Calculated properties

[DFT-PBEsol] Tl₂Cs₂I₃Cl₃ (R3m, rhombohedral), (0001) biaxial strain, ε = +0.5%: strain component in the direction normal to (0001) = -0.635 %
[PBE+D3(BJ)] Pd₂HfTe₄Se₂ (P3m1, trigonal), (0001) biaxial strain, ε = +0.8%: strain component in the direction normal to (0001) = -0.744 %
[DFT-PBE] NiAs-type MnSb, (0001) biaxial strain, ε = -1%: strain component in the direction normal to (0001) = 0.605 %
[DFT-PBEsol] Al₃GaCdZnO₈ (R3m, rhombohedral), (0001) biaxial strain, ε = +0.75%: strain component in the direction normal to (0001) = -0.514 %
[DFT-PBEsol] WSiC₂ (P3m1, trigonal), (0001) biaxial strain, ε = +0.75%: strain component in the direction normal to (0001) = -0.428 %
[DFT-PBEsol] wurtzite BAs (P6₃mc, hexagonal), (0001) biaxial strain, ε = +1.2%: strain component in the direction normal to (0001) = -0.171 %
[DFT-PBE] CuAgCl₂ (P3m1, trigonal), (0001) biaxial strain, ε = +3.6%: strain component in the direction normal to (0001) = -3.465 %
[DFT-r2SCAN] WCa₃O₆ (R3̄, rhombohedral), (0001) biaxial strain, ε = +2%: strain component in the direction normal to (0001) = -2.151 %